Calculated properties

compound, space group, system, method, remark, result
AlSH, "P-6m2, hexagonal", -, PET-OMAD-S (machine-learned potential), -, Voigt–Reuss–Hill shear modulus 12.50 GPa; modulus of elasticity (Hill average) 35.94 GPa; elastic stiffness coefficient c11 148.0 GPa; elastic stiffness coefficient c12 144.9 GPa; elastic stiffness coefficient c13 24.34 GPa; elastic stiffness coefficient c33 191.6 GPa
hafnium zirconium tin selenide Hf2ZrSn2Se10, "P-3m1, trigonal", -, DFT-r2SCAN, doubtful: it includes the strain energy of another functional's geometry, formation enthalpy -1.11 eV/atom
C10H12N2O4, P-1, -, DFT (LDA), -, calculated energy gap 4.03 eV
scandium silver selenide ScAgSe2, "P-3m1, trigonal", "(10-10) plane strained biaxially by +2.25%, remaining dimensions unchanged", DFT-r2SCAN, doubtful, electron band mass 0.66 m₀
W7Ni, Im-3m, -, DFT-r2SCAN, -, average DOS within approximately ±0.2 eV of the Fermi level 0.582 states/eV per atom
Ir-Pt-Ni-Al compound IrPtNi2Al4, "I4mm, tetragonal", +1.5% uniaxial deformation along [110], MACE-MPA-0 (machine-learned potential), -, total energy per atom referenced to zero strain 0.506 meV per atom; stress along the uniaxial loading direction (positive for tension) 0.738 GPa
Mo4ReS9Te, "Cm, monoclinic", (001)-plane biaxial strain: -1.6%, rVV10, -, average DOS within approximately ±0.4 eV of the Fermi level 0.461 states/eV per atom; spin polarization ratio near the Fermi energy 7.66 %; largest local magnetic moment (spin contribution) 0.255 μ_B; total energy per atom referenced to zero strain 3.404 meV per atom; mean in-plane stress (negative in compression) -1.627 GPa
Ce-Pt-Zn compound CePt2Zn3, "P6/mmm, hexagonal", -, DFT-PBEsol, -, V/N 17.1 Å^3/atom